crystal  symmetry  theory  result
RbGd2CuS4  Cmcm  r2SCAN  mean Bader charge on rubidium atoms 0.81 e; mean Bader charge on gadolinium atoms 1.92 e; mean Bader charge on copper atoms 0.46 e; mean Bader charge on sulfur atoms -1.28 e
HfTi4In3  P4/mmm  r2SCAN  mean Bader charge on hafnium atoms 0.29 e; mean Bader charge on titanium atoms 0.71 e; mean Bader charge on indium atoms -1.05 e